{"formula": "gas-phase reaction SiCl3(NHEt) → SiCl3(NH2) + C2H4", "xc": "transition-state theory on ωB97M-V//PBE0-D3(BJ)", "remark": "not checked against measurements", "log10 of the high-pressure rate constant in s⁻¹ (200 °C)": -21.1, "log10 of the high-pressure rate constant in s⁻¹ (300 °C)": -15.1, "log10 of the high-pressure rate constant in s⁻¹ (400 °C)": -10.8}
{"formula": "amorphous oxide of Ga and Zn in the atomic ratio 1:1", "case": "Zn atom (with a share of the trapped electrons; neighbours O at 2.00, 2.01 and 2.06 Å; nearest metal Ga at 2.56 Å; 1.79 Å from the defect) at an O vacancy (charge 0; the missing O was bonded to 1 Ga and 3 Zn; nearest metals Zn at 1.5 Å, Ga at 1.7 Å, Zn at 1.8 Å, Zn at 2.5 Å and Ga at 3.3 Å)", "xc": "HSE06 ΔSCF on r²SCAN geometries", "remark": "not checked against measurements; a learned potential made the glass", "core-level Zn 2p binding-energy shift (relative to its element's mean in the defect-free film) [eV]": 0.26}
{"formula": "Chevrel phase CaMo6S8", "case": "structure optimized with r2SCAN", "xc": "r²SCAN + spin-orbit coupling", "mean Fermi velocity [×10⁵ m/s]": 1.65}
{"formula": "dipolar dissociation (DD) channel e⁻ + SnF2(OH) → [OH]⁻ + [SnF2]⁺ + e⁻ (gas phase)", "xc": "r²SCAN-D4//ωB97X-D3(BJ)", "remark": "not checked against measurements", "thermochemical threshold energy at 0 K [eV]": 10.99}
{"formula": "beta-trisilicon tetranitride", "case": "Pt_Si center, charge -1, spin 1/2, about C1 symmetry, nucleus: Pt with 4 N at 1.97 to 2.12 Å, part of the defect and with the most spin", "xc": "HSE06", "remark": "transition-metal guests' couplings missed their lab check; much of the isotropic part may be the PAW potential's error; the orbital term is left out, and may be large", "isotropic ¹⁹⁵Pt hyperfine coupling a [MHz]": -495}
{"formula": "cubic diamond (carbon)", "case": "substitutional vanadium impurity, charge state +1, off-center V, free-carrier scattering neglected", "xc": "PBEsol (partly with r²SCAN force constants) + T-matrix and Boltzmann transport", "remark": "the same calculation in r2SCAN missed its lab check on dopants that give free carriers; rough, as it's largely extrapolated to long waves; from a small supercell, whose images affect the defect strongly", "lattice thermal conductivity at 300 K (1e21 defects/cm³) [W/(m K)]": 192}
{"formula": "ZrCl4 adsorbed on amorphous Al2O3 with 7.2 F per nm²", "case": "coverage 0.90 per nm², intact", "xc": "r²SCAN+rVV10", "remark": "not checked against measurements; one small patch, and a learned potential made the glass; the surface is metastable, as it has a lower form; a bond of the surface opens", "adsorption energy (negative if bound) [eV]": -1.65}
{"formula": "the gas-phase dissociation CoF2Cl⁻ → CoF2 + Cl⁻", "xc": "ωB97M-V//ωB97X-D3(BJ)", "remark": "not checked against measurements", "dissociation energy at 0 K [eV]": 2.43}
{"formula": "aqueous-phase HF attack on a GeH2(GeH3)–H cluster representing germanium with cleavage of the Ge–H bond", "case": "3 more waters included explicitly, 1 mol dm⁻³ etchant, proceeds directly with no adduct", "xc": "ωB97M-V/C-PCM//B3LYP-D4", "remark": "this method missed its lab check", "Gibbs energy of the reactant complex relative to the separated reactants (25 °C) [kJ/mol]": 41.7, "Gibbs energy of the transition state relative to the separated reactants (Ge-F forms, Ge-H breaks and 4 H transfers, 25 °C) [kJ/mol]": 154.5, "Gibbs energy of the product complex relative to the separated reactants (25 °C) [kJ/mol]": 27.8}
{"formula": "reaction Ru(C6H6)(chd)(g) + 3 [Al(N(CH3)2)3]2(g) → RuAl6(s) + chd(g) + C6H6(g) + 17/2 HN(CH3)2(g) + 19/2 CH3NCH2(g) + 1/2 H2(g)", "case": "chd: 1,3-cyclohexadiene", "xc": "r²SCAN+rVV10//rev-vdW-DF2", "remark": "this method missed its lab check, putting depositions too far uphill", "electronic reaction energy [eV]": 20.00, "reaction free energy with each gas at 1 bar (200 °C) [eV]": 5.41, "reaction free energy with each gas at 1 bar (300 °C) [eV]": 2.63, "reaction free energy with each gas at 1 bar (400 °C) [eV]": -0.14}
{"formula": "amorphous 3:1:1 indium-gallium-zinc oxide", "case": "Ga atom (bonded to 4 O at 1.83 to 1.88 Å), quenched sample no. 3, free of defects", "xc": "r²SCAN with semicore states", "remark": "such values missed their lab check; a learned potential made the glass", "quadrupole coupling C_Q of ⁷¹Ga [MHz]": 13.5}
{"formula": "As2 Hf1 Ni4", "sg": "P42/mnm, No. 136", "case": "structure optimized with r2SCAN", "xc": "r²SCAN + Boltzmann transport with a constant mean free path", "remark": "this method missed its lab check", "ordinary weak-field Hall coefficient at 295 K (negative if electron-like) (field along a) [×10⁻¹⁰ m³/C]": 0.783, "ordinary weak-field Hall coefficient at 295 K (negative if electron-like) (field along c) [×10⁻¹⁰ m³/C]": -0.014, "ordinary weak-field Hall coefficient at 295 K (negative if electron-like) (averaged over directions) [×10⁻¹⁰ m³/C]": 0.517}
{"formula": "initially bare Pt(111), after adsorbing 1.2 Br per nm²", "case": "removal of one surface atom as Pt(g), 0.80 nm² cell", "xc": "rev-vdW-DF2//r²SCAN+rVV10", "remark": "not checked against measurements; an upper bound; r2SCAN+rVV10's magnetism here may be an artefact", "removal energy (at the easiest site found, with any ligands taken from the surface) [eV]": 6.65}
{"formula": "ZrO2 with molybdenum on 12.5% of its cation sites and charge-compensating vacancies on 6.25% of its cation sites, in the polar orthorhombic Pca2_1 phase", "case": "fully relaxed (zero stress), one Zr26Mo4O64 SQS realization, single ferroelectric domain, Voigt axes 1 ∥ long lattice vector and 3 ∥ P counted from fluorite", "xc": "HSE06", "remark": "not checked against measurements; the polar phase is strongly distorted", "piezoelectric constant e31 [C/m²]": -1.41, "piezoelectric constant e32 [C/m²]": -1.62, "piezoelectric constant e15 [C/m²]": -0.28, "piezoelectric constant e24 [C/m²]": 0.61}
{"formula": "clean (110) facet of W", "case": "tricarbonyl(cycloheptatriene)molybdenum adsorbed on a full inhibitor layer of bis(dimethylamino)dimethylsilane (bound by SiMe2(NMe2)2 → SiC4H12N* + C2H6N*; 1.3 per nm²), less one molecule per cell,, simulation cell cross-section 1.48 nm²", "xc": "r²SCAN+rVV10", "remark": "not checked against measurements; the adsorbed molecule has taken so much charge that it has all but reacted", "molecular adsorption energy (negative if bound) [eV]": -5.35}
{"formula": "MgO", "sg": "Fm-3m", "case": "recoiling Mg atom, bonded to 6 O, 184-atom cell at 0 K, kicked along [-0.1 0.11 -1], 8° from pointing at a bonded neighbour, on a line that passes 0.3 Å from the O atom 2.1 Å ahead, one trajectory after a recoil of 97.2 eV", "xc": "PBEsol on r²SCAN geometries", "remark": "not checked against measurements", "energy stored in the relaxed damage [eV]": 9.31}